Computed values

SiO2(101)-supported W_4 (α-cristobalite phase, 2.4 –OSiMe3 and 2.4 –OH per nm² of surface), minimum-energy surface-parallel geometry by r²SCAN+rVV10 (remark: may include a change of the surface itself; an atom lies within the surface; the flat form isn't level) → shortest W-W distance within the cluster 2.25 Å, shortest distance to a surface H atom 2.09 Å, net Bader charge on the cluster 0.27 e, net Hirshfeld spin moment on the cluster 0.0 μB, adhesion energy against the free cluster frozen in this shape (positive if bound) 1.87 eV
W_2 cluster on OH/H-terminated Si(100)-(2×1) (one OH and one H per dimer, all OH on the same side of the dimer row), most stable structure found, including reactions with the surface by r²SCAN+rVV10 (remark: an atom lies within the surface; the lowest form lies wholly beneath the top layer; it reacts with the surface, and a lower structure may well be missing) → shortest W-W distance within the cluster 3.26 Å, shortest distance to a surface Si atom 2.39 Å, net Hirshfeld spin moment on the cluster 0.0 μB, adhesion energy against the free cluster frozen in this shape (positive if bound) 9.50 eV